DFT results

unsupported 6-cation-layer HfO2 (001) slab cleaved from the tetragonal P42/nmc phase, Miller indices referred to a 3.6 × 3.6 × 5.2 Å cell, 2 H2O adsorbed per 25 Å² surface cell on each side by one-shot HSE06 on r2SCAN+rVV10 orbitals and geometries (remark: not checked against measurements; the film left that phase as it relaxed, and what it became depends on the search; sensitive to the arrangement of H; the k-mesh can miss a band edge) => energy from the valence band maximum to the vacuum level (average of both surfaces) 7.27 eV, electron affinity E_vac − EC (avg. of both sides) 1.29 eV
a free-standing (-111) film of 6 cation layers cut from monoclinic (P21/c) HfO2, with 2 H2O taken up on each face, doped with 2 Y for Hf and 1 O vacancy per 44 Å² cell, dopants in the outermost cation layer by r2SCAN+rVV10 (remark: not checked against measurements; includes a lasting rearrangement of the host; sensitive to the arrangement of H; the k-mesh can miss a band edge) => ionization energy of the surface near the dopants 6.11 eV, ionization energy at the surface far from the dopants 6.53 eV, electron affinity Eea of the film face nearer the dopant atoms 1.49 eV, electron affinity χ on the far side of the film 1.91 eV, computed E_gap (counting any surface states) 4.62 eV